Simulation summary

According to Tersoff (force field), SiGe3 in #115 ((001) biaxial strain, ε = -2%) has a strain energy of 8.724 meV/atom and a mean in-plane stress σ∥ (positive = tensile) of -3.245 GPa.
According to PET-OMAD-S (machine-learned potential), HfPtSi2 in Pmn21 (-1.2% biaxial strain in the (001) plane) has a strain energy of 3.848 meV/atom and a mean in-plane stress σ∥ (positive = tensile) of -3.369 GPa.
According to MACE-MPA-0 (machine-learned potential), PbAl2HfO6 in #44 ((010) biaxial strain, ε = -2%) has a strain energy of 8.211 meV/atom and a mean in-plane stress σ∥ (positive = tensile) of -6.060 GPa.
At the rev-vdW-DF2 level, CdSnSbBi in #25 ((100) biaxial strain, ε = -2%) (remark: doubtful) shows a strain energy of 3.364 meV/atom.
At the MACE-MPA-0 (machine-learned potential) level, InGa2AlO6 in #146 ([0001] axis strained uniaxially by -1%) shows a strain energy of 0.767 meV/atom and an axial stress under uniaxial loading (tensile positive) of -2.390 GPa.
According to LDA, In5GaN6 in #157 ([1-100] axis strained uniaxially by +1%) has a strain energy of 0.729 meV/atom and an axial stress under uniaxial loading (tensile positive) of 1.729 GPa.
According to SCAN, Mg3HgO4 in #65 ((100) biaxial strain, ε = -2.25%) has a strain energy of 10.26 meV/atom and a mean in-plane stress σ∥ (positive = tensile) of -6.594 GPa.
According to PBE, Li2In3Sn2Pb in #47 ((001) biaxial strain, ε = +1.5%) (remark: doubtful) has a strain energy of 1.046 meV/atom.
At the PBE level, cubic BaTiO3 in Pm-3m (+1.5% shear strain between [110] and [001]) (remark: doubtful: it includes the strain energy of another functional's geometry) shows a strain energy of 1.158 meV/atom.
According to SevenNet-0+D3(BJ) (machine-learned potential), hexagonal BaTiS3 in P63/mmc (-0.5% uniaxial strain along [1-100]) has a strain energy of 0.107 meV/atom and an axial stress under uniaxial loading (tensile positive) of -0.311 GPa.
At the PET-OMat-S (machine-learned potential) level, alpha-Zr in P63/mmc (+1.5% biaxial strain in the (10-10) plane) shows a strain energy of 4.034 meV/atom and a mean in-plane stress σ∥ (positive = tensile) of 1.896 GPa.
According to LDA, Zn2AsBr in #160 ([11-20] axis strained uniaxially by +0.75%) has a strain energy of 0.174 meV/atom and an axial stress under uniaxial loading (tensile positive) of 0.447 GPa.